Computed values

Task: estimate the r2SCAN+rVV10 result for a top Sr atom (originally bonded to 7 F) carrying 2 I (the surface has 2 F fewer) on (111) surface of SrF₂ (1.29 nm² cell) (remark: a state may be metastable).
Answer: Bader charge of the Sr atom 1.66 e, total Bader charge of the ligands -1.56 e, outward displacement of the Sr atom 0.04 Å, length of the Sr atom's shortest bond to the surface 2.40 Å and number of the Sr atom's remaining bonds to the surface 5